At the DFT-r2SCAN level, LaPd2 (space group Cmcm, no. 63) shows a principal EFG component Vzz at the La site of -8.77 ×10²¹ V/m², an electric field gradient asymmetry η at the lanthanum nucleus of 0.21, a La NQCC (absolute value) of 43.7 MHz and a highest pure quadrupole resonance frequency of lanthanum of 9.32 MHz. According to r2SCAN+rVV10, AgBr2C4O2 (space group P21/c, no. 14) has a principal EFG component Vzz at the Ag site of -12.4 ×10²¹ V/m² and an electric field gradient asymmetry η at the silver nucleus of 0.59. According to DFT-r2SCAN, YPdAsO (space group P4/nmm) has a principal EFG component Vzz at the O site of 0.32 ×10²¹ V/m², an electric field gradient asymmetry η at the oxygen nucleus of 0.00, an O NQCC (absolute value) of 0.198 MHz and a highest pure quadrupole resonance frequency of oxygen of 0.059 MHz. At the r2SCAN+rVV10 level, Br5Cs2GeK (space group Cmc21, no. 36) shows a principal EFG component Vzz at the K site of 1.61 ×10²¹ V/m², an electric field gradient asymmetry η at the potassium nucleus of 0.41, a K NQCC (absolute value) of 2.35 MHz, a highest pure quadrupole resonance frequency of potassium of 1.21 MHz, a principal EFG component Vzz at the Ge site of -5.84 ×10²¹ V/m² and an electric field gradient asymmetry η at the germanium nucleus of 0.32.